chalcopyrite ZnSiP$_{2}$, [110] axis strained uniaxially by -3% by r²SCAN+D3(BJ)-ATM → strain energy E$_{s}$ 8.461 meV atom⁻¹, tension-positive uniaxial stress -4.894 GPa
MgCdZn$_{2}$S$_{4}$ (space group R3m, No. 160), [11$\bar{2}$0] axis strained uniaxially by -1.2% by PBEsol → strain energy E$_{s}$ 0.650 meV atom⁻¹, tension-positive uniaxial stress -0.814 GPa
CN (space group Pnnm, No. 58), under biaxial strain of +0.8% in the (010) plane by PBEsol → strain energy E$_{s}$ 2.322 meV atom⁻¹, average in-plane stress (σ$_{xx}$ + σ$_{yy}$)/2 (tensile > 0) 8.044 GPa
Ga$_{2}$AlNP$_{2}$ (space group I$\bar{4}$m2, No. 119), [001] axis strained uniaxially by +1.5% by PBEsol+D3(BJ) → strain energy E$_{s}$ 1.108 meV atom⁻¹, tension-positive uniaxial stress 1.569 GPa
ScMoN$_{3}$ (space group Ama2, No. 40), under biaxial strain of +4.5% in the (100) plane by r²SCAN+rVV10 → strain energy E$_{s}$ 25.93 meV atom⁻¹, average in-plane stress (σ$_{xx}$ + σ$_{yy}$)/2 (tensile > 0) 5.753 GPa
hexagonal GaP, [11$\bar{2}$0] axis strained uniaxially by -0.8% by LDA → strain energy E$_{s}$ 0.604 meV atom⁻¹, tension-positive uniaxial stress -1.158 GPa
GeSi$_{3}$ (space group Pmma, No. 51), +2% axial strain along [100] at fixed cross-section by SevenNet-l3i5 (machine-learned potential) → strain energy E$_{s}$ 3.906 meV atom⁻¹, tension-positive uniaxial stress 2.904 GPa
In$_{2}$P$_{2}$S$_{2}$Te$_{5}$Se (space group P1, No. 1), [010] axis strained uniaxially by +1% by PBEsol → strain energy E$_{s}$ 0.193 meV atom⁻¹, tension-positive uniaxial stress 0.200 GPa